Q: What does DFT (PBEsol) give for Ni3Ag3In2 [R3m] (at 20 GPa)?
A: The calculated band gap is 0.00 eV.

Q: What does DFT (PBEsol) give for Pd4GeSi [C2/m, no. 12]?
A: The density is 9.337 g/cm³, the mean distance to the nearest neighbour is 2.446 Å, the lattice constant a is 6.922 Å, the lattice constant b is 4.088 Å, the lattice constant c is 6.949 Å and the β of the conventional cell is 107.8 °.